Calculated properties

| crystal | symmetry | method | average ħω_LO [meV] |
|---|---|---|---|
| Sr₂Ta₂O₇ | C2/m | DFT-r2SCAN | 59 |
| KY2CuS4 | Cmcm | DFT-r2SCAN | 35 |
| Ga4AsP3 | P-43m | DFT-r2SCAN | 46 |
| NaTlO₂ | R3̄m | DFT-r2SCAN | 56 |